compound & symmetry & system & theory & remark & result \\
\hline
Ba3 Bi2 O9 Sr1 & P-3m1 & p-type conduction & HSE06 + spin-orbit coupling & - & Seebeck coefficient (1e+18 cm⁻³ doping, 300 K) 748 uV/K; Seebeck coefficient (1e+19 cm⁻³ doping, 300 K) 550 uV/K; Seebeck coefficient (1e+20 cm⁻³ doping, 300 K) 354 uV/K; Seebeck coefficient (1e+21 cm⁻³ doping, 300 K) 170 uV/K \\
Ga7 Se10 & R32 & conduction electrons & HSE06 hybrid DFT & - & Seebeck coefficient (1e+21 cm⁻³ doping, 300 K) -60 uV/K \\
TRHSe & C2/c & p-type conduction & r²SCAN + spin-orbit coupling & The holes are so heavy that they may hop rather than move in bands, which the calculation assumes & Seebeck coefficient (1e+21 cm⁻³ doping, 300 K) 152 uV/K \\
Ca3 Pb1 & Pm-3m & p-type conduction & HSE06 + spin-orbit coupling & - & Seebeck coefficient (1e+18 cm⁻³ doping, 300 K) -19 uV/K; Seebeck coefficient (1e+19 cm⁻³ doping, 300 K) -18 uV/K; Seebeck coefficient (1e+20 cm⁻³ doping, 300 K) -7 uV/K; Seebeck coefficient (1e+21 cm⁻³ doping, 300 K) 34 uV/K \\
Ba3 C3 Co1 N3 & P6$_3$/m & conduction electrons & HSE06 + spin-orbit coupling & - & Seebeck coefficient (1e+18 cm⁻³ doping, 300 K) -492 uV/K; Seebeck coefficient (1e+19 cm⁻³ doping, 300 K) -297 uV/K; Seebeck coefficient (1e+20 cm⁻³ doping, 300 K) -128 uV/K; Seebeck coefficient (1e+21 cm⁻³ doping, 300 K) -32 uV/K \\
hexagonal GST225 & P-3m1 & p-type conduction & r²SCAN + spin-orbit coupling & The undoped crystal's own electrons and holes change the coefficient by 10 μV/K or more up to 10¹⁹ per cm³ at 300 K, up to 10²⁰ at 600 K and up to 10²⁰ at 900 K, and the second set's often at heavier doping and lower temperature too. Those values, of which some even have their sign reversed, hang on the gap, and on giving electrons and holes the same relaxation time. r2SCAN usually makes a gap too narrow & Seebeck coefficient (1e+21 cm⁻³ doping, 300 K) 13 uV/K \\
As2 S4 Sn3 Te2 & R-3m & p-type conduction & HSE06 + spin-orbit coupling & - & Seebeck coefficient (1e+21 cm⁻³ doping, 300 K) 35 uV/K \\
half-Heusler TiRhSb & - & conduction electrons & HSE06 + spin-orbit coupling & - & Seebeck coefficient (1e+18 cm⁻³ doping, 300 K) -692 uV/K; Seebeck coefficient (1e+19 cm⁻³ doping, 300 K) -494 uV/K; Seebeck coefficient (1e+20 cm⁻³ doping, 300 K) -303 uV/K; Seebeck coefficient (1e+21 cm⁻³ doping, 300 K) -141 uV/K \\
N1 S1 Sn1 & P2$_1$/c & conduction electrons & HSE06 + spin-orbit coupling & - & Seebeck coefficient (1e+21 cm⁻³ doping, 300 K) -36 uV/K \\
Mg2 O4 Pd1 & Cmmm & p-type conduction & HSE06 + spin-orbit coupling & - & Seebeck coefficient (1e+18 cm⁻³ doping, 300 K) 594 uV/K; Seebeck coefficient (1e+19 cm⁻³ doping, 300 K) 396 uV/K; Seebeck coefficient (1e+20 cm⁻³ doping, 300 K) 208 uV/K; Seebeck coefficient (1e+21 cm⁻³ doping, 300 K) 83 uV/K \\
pyrochlore LHO & Fd-3m & conduction electrons & HSE06 + spin-orbit coupling & - & Seebeck coefficient (1e+18 cm⁻³ doping, 300 K) -656 uV/K; Seebeck coefficient (1e+19 cm⁻³ doping, 300 K) -462 uV/K; Seebeck coefficient (1e+20 cm⁻³ doping, 300 K) -288 uV/K; Seebeck coefficient (1e+21 cm⁻³ doping, 300 K) -147 uV/K \\
TiP-type hafnium monophosphide & - & p-type conduction & r²SCAN + spin-orbit coupling & The undoped crystal's own electrons and holes change the coefficient by 10 μV/K or more up to 10²¹ per cm³ at 300 K, up to 10²¹ at 600 K and up to 10²¹ at 900 K, and the second set's often at heavier doping and lower temperature too. Those values, of which some even have their sign reversed, hang on the overlap, and on giving electrons and holes the same relaxation time. r2SCAN can close a real gap & Seebeck coefficient (1e+18 cm⁻³ doping, 300 K) -15 uV/K; Seebeck coefficient (1e+19 cm⁻³ doping, 300 K) -15 uV/K \\
Ba2 S3 Zn1 & Pnma & p-type conduction & HSE06 + spin-orbit coupling & - & Seebeck coefficient (1e+21 cm⁻³ doping, 300 K) 46 uV/K \\
Ca1 Na2 O12 P4 & P4/nbm & p-type conduction & HSE06 + spin-orbit coupling & - & Seebeck coefficient (1e+21 cm⁻³ doping, 300 K) 41 uV/K \\
C1 Ca4 N4 & Pnma & conduction electrons & r²SCAN + spin-orbit coupling & - & Seebeck coefficient (1e+21 cm⁻³ doping, 300 K) -15 uV/K \\
BZT (barium zinc tantalum oxide) & - & p-type conduction & HSE06 + spin-orbit coupling & - & Seebeck coefficient (1e+18 cm⁻³ doping, 300 K) 753 uV/K; Seebeck coefficient (1e+19 cm⁻³ doping, 300 K) 555 uV/K; Seebeck coefficient (1e+20 cm⁻³ doping, 300 K) 359 uV/K; Seebeck coefficient (1e+21 cm⁻³ doping, 300 K) 176 uV/K \\
Bi2Te3 & C2/m & electrons & HSE06 + spin-orbit coupling & - & Seebeck coefficient (1e+21 cm⁻³ doping, 300 K) -18 uV/K \\
Ge1 Hf1 Te1 & P4/nmm & p-type conduction & HSE06 + spin-orbit coupling & - & Seebeck coefficient (1e+18 cm⁻³ doping, 300 K) 2 uV/K; Seebeck coefficient (1e+19 cm⁻³ doping, 300 K) 2 uV/K; Seebeck coefficient (1e+20 cm⁻³ doping, 300 K) 1 uV/K; Seebeck coefficient (1e+21 cm⁻³ doping, 300 K) -4 uV/K \\
FeSn2(CN)6 & P-3 & holes & HSE06 + spin-orbit coupling & - & Seebeck coefficient (1e+18 cm⁻³ doping, 300 K) 666 uV/K; Seebeck coefficient (1e+19 cm⁻³ doping, 300 K) 470 uV/K; Seebeck coefficient (1e+20 cm⁻³ doping, 300 K) 284 uV/K; Seebeck coefficient (1e+21 cm⁻³ doping, 300 K) 138 uV/K \\
La2 O2 S3 Sn1 & Pnma & conduction electrons & HSE06 + spin-orbit coupling & - & Seebeck coefficient (1e+18 cm⁻³ doping, 300 K) -418 uV/K; Seebeck coefficient (1e+19 cm⁻³ doping, 300 K) -227 uV/K; Seebeck coefficient (1e+20 cm⁻³ doping, 300 K) -76 uV/K; Seebeck coefficient (1e+21 cm⁻³ doping, 300 K) -48 uV/K \\
Cd1 O6 Sb2 & P-31m & p-type conduction & HSE06 + spin-orbit coupling & - & Seebeck coefficient (1e+18 cm⁻³ doping, 300 K) 816 uV/K; Seebeck coefficient (1e+19 cm⁻³ doping, 300 K) 617 uV/K; Seebeck coefficient (1e+20 cm⁻³ doping, 300 K) 420 uV/K; Seebeck coefficient (1e+21 cm⁻³ doping, 300 K) 228 uV/K \\
ScNiSi3 & Cmmm & holes & r²SCAN + spin-orbit coupling & The undoped crystal's own electrons and holes change the coefficient by 10 μV/K or more up to 10²¹ per cm³ at 300 K, up to 10²¹ at 600 K and up to 10²¹ at 900 K, and the second set's often at heavier doping and lower temperature too. Those values hang on the overlap, and on giving electrons and holes the same relaxation time & Seebeck coefficient (1e+18 cm⁻³ doping, 300 K) 2 uV/K; Seebeck coefficient (1e+19 cm⁻³ doping, 300 K) 2 uV/K; Seebeck coefficient (1e+20 cm⁻³ doping, 300 K) 1 uV/K; Seebeck coefficient (1e+21 cm⁻³ doping, 300 K) 0 uV/K \\
F8 La2 Sr1 & Cm & conduction electrons & HSE06 + spin-orbit coupling & - & Seebeck coefficient (1e+18 cm⁻³ doping, 300 K) -469 uV/K; Seebeck coefficient (1e+19 cm⁻³ doping, 300 K) -274 uV/K; Seebeck coefficient (1e+20 cm⁻³ doping, 300 K) -107 uV/K; Seebeck coefficient (1e+21 cm⁻³ doping, 300 K) -27 uV/K \\
pyrite-type ruthenium diselenide & - & p-type conduction & HSE06 + spin-orbit coupling & - & Seebeck coefficient (1e+18 cm⁻³ doping, 300 K) 793 uV/K; Seebeck coefficient (1e+19 cm⁻³ doping, 300 K) 595 uV/K; Seebeck coefficient (1e+20 cm⁻³ doping, 300 K) 399 uV/K; Seebeck coefficient (1e+21 cm⁻³ doping, 300 K) 218 uV/K \\